Simulation summary

rev-vdW-DF2 gives SiCl(CH3)2* → Si(CH3)2* + Cl* on Co(0001) a Si-Cl bond length in the transition state (breaking bond) of 2.33 Å, a TS imaginary mode frequency with a frozen slab (absolute value) of 24 cm⁻¹, a net charge on the adsorbate at the saddle point (Bader partitioning) of -0.06 e and a ZPVE correction to the forward barrier height of -0.01 eV.